First-principles data

Task: estimate the r2SCAN+D3(BJ) result for a neutral S-on-Pt antisite defect (site 2 of 4) in Pt4S4Se3Te (#6) (24 atoms per supercell).
Answer: mean outward shift of the defect site's first shell of neighbours 0.087 Å and largest shift of a host atom 0.153 Å

Q: What does r2SCAN+D3(BJ) give for a neutral Se vacancy (site 3 of 7) in TaSn3SSe7 (#6) (24 atoms per supercell)?
A: The mean outward shift of the defect site's first shell of neighbours is 0.013 Å and the largest shift of a host atom is 0.237 Å.